## NiAl [Pm3̄m], bound O–vacancy pair, with the vacancy on the Al site,, O coordinated by 4 Al and 1 Ni, one Ni displaced from its site onto the Al sublattice, vacancy formation energy included, O referenced to O₂ gas and removed Al to elemental Al
DFT-r2SCAN results
remark: not checked against measurements
solution energy E_sol excluding zero-point energy: 0.21 eV
solution energy E_sol including zero-point energy: 0.23 eV

## the reaction CH2* → CH* + H* on Mo(110)
rev-vdW-DF2 results
TS C···H distance (bond cleavage): 1.51 Å
abs(ν_imag) at the TS, rigid slab: 917 1/cm
Bader charge on the adsorbate in the transition state (net): -1.00 e
ZPE correction to the forward barrier: -0.07 eV